DFT results

Q: What does LDA give for C2MoZr (P4/mmm, No. 123)?
A: The electronic DOS in a window of about ±0.2 eV centered on the Fermi energy is 0.418 states/eV per atom and the average Fermi velocity is 6.329 10⁵ m/s.

Task: estimate the LDA result for Ge2Si2TaTi (F222, No. 22) (under biaxial strain of -0.8% in the (001) plane).
Answer: electronic DOS in a window of about ±0.2 eV centered on the Fermi energy 0.266 states/eV per atom, strain energy 2.018 meV/atom and half-trace of the in-plane stress tensor (compression negative) -2.834 GPa

Task: estimate the PW91 result for Cu2NiSn (Amm2, No. 38) (under biaxial strain of +2% in the (001) plane).
Answer: electronic DOS in a window of about ±0.2 eV centered on the Fermi energy 0.431 states/eV per atom

Task: estimate the LDA result for HfNbS6V (P3m1, No. 156).
Answer: electronic DOS in a window of about ±0.2 eV centered on the Fermi energy 0.454 states/eV per atom, spin polarisation near the Fermi level 18.14 % and maximum spin magnetic moment on a single atom 0.877 μ_B

Q: What does PBEsol+SOC give for CIn2KP (P4mm, No. 99) (remark: doubtful)?
A: The electronic DOS in a window of about ±0.2 eV centered on the Fermi energy is 0.175 states/eV per atom.

Task: estimate the PBEsol result for AgCuSnSe3 (Cm) (+0.75% uniaxial strain along [100]).
Answer: electronic DOS in a window of about ±0.2 eV centered on the Fermi energy 0.091 states/eV per atom, strain energy 0.243 meV/atom and uniaxial stress (tension positive) 0.469 GPa

Q: What does PBE give for FeCoSi4 (R-3m) (+1.2% uniaxial strain along [1-100])?
A: The electronic DOS in a window of about ±0.2 eV centered on the Fermi energy is 0.589 states/eV per atom.

Task: estimate the PBE result for CoFe3Pt (P4mm, No. 99).
Answer: electronic DOS in a window of about ±0.2 eV centered on the Fermi energy 0.705 states/eV per atom, spin polarisation near the Fermi level -32.09 % and maximum spin magnetic moment on a single atom 2.955 μ_B

Task: estimate the r2SCAN+rVV10 result for Co3GeRuSi3 (R3, No. 146).
Answer: electronic DOS in a window of about ±0.2 eV centered on the Fermi energy 0.413 states/eV per atom, spin polarisation near the Fermi level -55.62 % and maximum spin magnetic moment on a single atom 0.452 μ_B

Q: What does PBEsol give for a 2D sheet of CuO2Pb?
A: The electronic DOS in a window of about ±0.2 eV centered on the Fermi energy is 0.225 states/eV per atom.

Q: What does PBE give for a 2D sheet of HfSe2Te2Zr (uniaxially strained by -1% along a shortest lattice vector)?
A: The electronic DOS in a window of about ±0.2 eV centered on the Fermi energy is 0.167 states/eV per atom, the strain energy is 0.748 meV/atom and the uniaxial membrane stress (negative in compression) is -0.493 N/m.

Q: What does LDA give for hcp Ti (uniaxial [1-100] strain of +1.5%, laterally clamped)?
A: The electronic DOS in a window of about ±0.2 eV centered on the Fermi energy is 1.073 states/eV per atom, the strain energy is 1.971 meV/atom and the uniaxial stress (tension positive) is 2.495 GPa.

Task: estimate the r²SCAN result for TaNb3 (Fm-3m).
Answer: electronic DOS in a window of about ±0.2 eV centered on the Fermi energy 1.412 states/eV per atom and average Fermi velocity 5.488 10⁵ m/s

Q: What does PW91 give for RuFeZn2 (P4/mmm) (at 6 GPa)?
A: The electronic DOS in a window of about ±0.2 eV centered on the Fermi energy is 0.698 states/eV per atom, the average Fermi velocity is 3.813 10⁵ m/s, the spin polarisation near the Fermi level is -50.89 % and the maximum spin magnetic moment on a single atom is 2.571 μ_B.

Task: estimate the PBE result for Li4NbO4 (I4/m, No. 87) (under biaxial strain of +3% in the (001) plane).
Answer: electronic DOS in a window of about ±0.2 eV centered on the Fermi energy 0.029 states/eV per atom

Task: estimate the LAK result for YNiPb3 (Cmmm).
Answer: electronic DOS in a window of about ±0.2 eV centered on the Fermi energy 0.492 states/eV per atom

Task: estimate the r2SCAN+rVV10 result for Ge2NiPd (Pmn21, No. 31) (under biaxial strain of -1.5% in the (001) plane).
Answer: electronic DOS in a window of about ±0.2 eV centered on the Fermi energy 0.290 states/eV per atom

Q: What does PBEsol give for CSi3 (R3m, No. 160) (under 5 GPa pressure)?
A: The electronic DOS in a window of about ±0.2 eV centered on the Fermi energy is 0.235 states/eV per atom and the average Fermi velocity is 8.788 10⁵ m/s.

Task: estimate the r²SCAN result for MoN2Nb (P-3m1, No. 164).
Answer: electronic DOS in a window of about ±0.2 eV centered on the Fermi energy 0.375 states/eV per atom

Q: What does r²SCAN give for Al2Ta (Cmmm, No. 65)?
A: The electronic DOS in a window of about ±0.2 eV centered on the Fermi energy is 0.421 states/eV per atom.

Q: What does r2SCAN+rVV10 give for AgAlCu2 (F-43m, No. 216)?
A: The electronic DOS in a window of about ±0.2 eV centered on the Fermi energy is 0.254 states/eV per atom and the average Fermi velocity is 12.90 10⁵ m/s.

Q: What does r²SCAN give for In3GaSe4 (Cmmm) (on the lattice of In3GaTe4)?
A: The electronic DOS in a window of about ±0.2 eV centered on the Fermi energy is 0.325 states/eV per atom.

Q: What does PBE give for AlBi3Ga3P (Cm, No. 8)?
A: The electronic DOS in a window of about ±0.2 eV centered on the Fermi energy is 0.092 states/eV per atom.

Task: estimate the LDA result for CaClSb (Fmmm, No. 69).
Answer: electronic DOS in a window of about ±0.2 eV centered on the Fermi energy 0.137 states/eV per atom